Calculated properties

willemite-II silicon nitride, neutral nitrogen-site vacancy, 28-atom supercell by DFT-LDA → net spin moment of the cell 0.999 μB, largest spin moment on one atom 0.090 μB
Suzuki phase MnNa6Cl8, neutral chlorine-site vacancy (6-fold site), 30-atom supercell by DFT (PBEsol) (remark: doubtful) → net spin moment of the cell 9 μB
Mn3BiO8 [R-3m], F substituting for O (next to 3 Mn), 1 in 16 by BLYP (remark: doubtful: the moment doesn't fit the electron count, so bands are partly filled on this k-mesh) → net spin moment of the cell 16.8 μB, largest spin moment on one atom 2.621 μB
cesium dichloroiodide (CsICl2) [R-3m], sulfur dopant on an iodine site, substituted fraction x = 1/8 by PBE+D3(BJ) → net spin moment of the cell 1 μB, largest spin moment on one atom 0.732 μB
orthorhombic Ca2Si [Pnma], neutral Ca vacancy (3-fold site), 24-atom cell by r2SCAN+D3(BJ) (remark: doubtful: the moment doesn't fit the electron count, so bands are partly filled on this k-mesh) → net spin moment of the cell 1.778 μB, largest spin moment on one atom 0.249 μB
ordered Cd0.5Zn0.5S [P3m1], nitrogen dopant on a sulfur site (next to 3 Cd and 1 Zn), 25% N-doped by PBE+D3(BJ) (remark: doubtful: the moment doesn't fit the electron count, so bands are partly filled on this k-mesh) → net spin moment of the cell 0.708 μB, largest spin moment on one atom 0.684 μB
calcite-type cadmium carbonate, boron dopant on a carbon site, 25% B-doped by mBJ (remark: doubtful) → net spin moment of the cell 0.997 μB
Al3YN4 [Cm], carbon dopant on a nitrogen site (site 3 of 8), 6.25% C-doped by DFT (PBE) → net spin moment of the cell 1 μB, largest spin moment on one atom 0.207 μB
GeSSe, neutral Se vacancy in a sheet, under -1% of biaxial strain in its plane, 36-atom cell by r2SCAN meta-GGA (remark: doubtful) → net spin moment of the cell 0.438 μB, largest spin moment on one atom 0.015 μB
ordered GaSe0.75S0.25 [P3m1], phosphorus dopant on a selenium site (site 2 of 3), substituted fraction x = 1/12 by PBE+D3(BJ) (remark: doubtful) → net spin moment of the cell 0.221 μB, largest spin moment on one atom 0.028 μB
GaAlSb2 [R3m], neutral Sb vacancy (next to 3 Al and 1 Ga), 28-atom cell by HSEsol → net spin moment of the cell 1 μB, largest spin moment on one atom 0.155 μB
Al2InN3 [P3m1], silicon dopant on an aluminum site (site 2 of 4), substituted fraction x = 1/12 by r2SCAN meta-GGA (remark: doubtful) → net spin moment of the cell 0.125 μB, largest spin moment on one atom 0.008 μB
Al3CuCoIr [P4mm], neutral copper-site vacancy, 24-atom supercell by DFT (PBEsol) (remark: doubtful) → net spin moment of the cell 1.32 μB
CoBa2O4 [Pnma], neutral native oxygen interstitial, 28-atom supercell by LDA+U (remark: not the ground state) → net spin moment of the cell 18 μB, largest spin moment on one atom 3.055 μB
ordered In0.5Ga1.5S3 [R3], neutral native indium interstitial, 30-atom supercell by r2SCAN meta-GGA (remark: doubtful) → net spin moment of the cell 0.375 μB, largest spin moment on one atom 0.040 μB
Ga4TeSeS2 [P3m1], neutral Ga vacancy (site 2 of 4), 32-atom cell by PBE+D3(BJ) (remark: doubtful: the moment doesn't fit the electron count, so bands are partly filled on this k-mesh) → net spin moment of the cell 0.555 μB, largest spin moment on one atom 0.033 μB
anatase-type tin dioxide, nitrogen dopant on an oxygen site, substituted fraction x = 1/20 by vdW-DF-cx → net spin moment of the cell 1 μB, largest spin moment on one atom 0.885 μB
stannite Cu2CdSnSe4 [I-42m], V substituting for Sn, 1 in 4 by DFT (PBEsol) → net spin moment of the cell 0.926 μB, largest spin moment on one atom 1.136 μB
ordered Ge1.5Si1.5N4 [Pm], aluminum dopant on a germanium site (site 2 of 3), substituted fraction x = 1/6 by DFT (PBEsol) (remark: doubtful) → net spin moment of the cell 0.003 μB, largest spin moment on one atom 0.001 μB
beta-Y2Si2O7 [C2/m], Bi substituting for Si, 1 in 6 by r2SCAN meta-GGA → net spin moment of the cell 1 μB, largest spin moment on one atom 0.328 μB
VGaC2 [R3m], tungsten dopant on a vanadium site, substituted fraction x = 1/7 by DFT (PBE) (remark: doubtful) → net spin moment of the cell 0.000 μB, largest spin moment on one atom 0.000 μB
CdCl2-type nickel chloride, selenium dopant on a chlorine site, -4.5% equibiaxial strain parallel to (0001), Se doping level 4.17% by PBE+D3(BJ) → net spin moment of the cell 23 μB, largest spin moment on one atom 1.421 μB
YCdInO4 [R3m], neutral In vacancy, 28-atom cell by RPBE → net spin moment of the cell 3 μB, largest spin moment on one atom 0.511 μB
gallium selenide (GaSe), zinc dopant on a gallium site in a sheet, substituted fraction x = 1/18 by PBEsol+D3(BJ) (remark: doubtful) → net spin moment of the cell 0.500 μB, largest spin moment on one atom 0.093 μB
disilicon dinitride oxide (Si2N2O) [Cmc21], sulfur dopant on a nitrogen site, substituted fraction x = 1/12 by DFT (PBEsol) → net spin moment of the cell 1 μB, largest spin moment on one atom 0.239 μB
CrAsBr [R3m], neutral As-on-Br antisite (site 1 of 2), 24-atom cell by DFT (PBE) (remark: doubtful: the moment doesn't fit the electron count, so bands are partly filled on this k-mesh) → net spin moment of the cell 15.63 μB, largest spin moment on one atom 2.579 μB
ordered In0.5Al0.5N [P3m1], neutral indium-site vacancy, 36-atom supercell by BLYP → net spin moment of the cell 3 μB, largest spin moment on one atom 0.597 μB
ordered In0.5Ga0.5As0.25P0.75 [R3m], neutral indium-site vacancy (next to 1 As and 3 P), 32-atom supercell by PBE+D3(BJ) (remark: doubtful: the moment doesn't fit the electron count, so bands are partly filled on this k-mesh) → net spin moment of the cell 0.559 μB, largest spin moment on one atom 0.034 μB
sodium arsenide (Na3As) [P63/mmc], neutral interstitial hydrogen, 24-atom supercell by rSCAN (remark: doubtful: the moment doesn't fit the electron count, so bands are partly filled on this k-mesh) → net spin moment of the cell 0.788 μB, largest spin moment on one atom 0.058 μB
Mo2S2SeTe [P3m1], Bi substituting for Se, 1 in 4 by PBE+D3(BJ) (remark: doubtful) → net spin moment of the cell 0.369 μB, largest spin moment on one atom 0.047 μB
orthorhombic magnesium silicon nitride, aluminum dopant on a silicon site, 25% Al-doped by r2SCAN meta-GGA → net spin moment of the cell 0.995 μB, largest spin moment on one atom 0.126 μB
tausonite (strontium titanate), neutral titanium antisite on the strontium site, 40-atom supercell by DFT (PBEsol) (remark: doubtful) → net spin moment of the cell 1.982 μB